{"compound": "BaPb2", "space_group": "No. 62", "method": "optB88-vdW", "calculated E_g [eV]": 0.00}
{"compound": "Ta2Ge3", "space_group": "No. 12", "method": "N12", "electronic DOS in a window of about ±0.2 eV centered on the Fermi energy [states/eV per atom]": 0.297}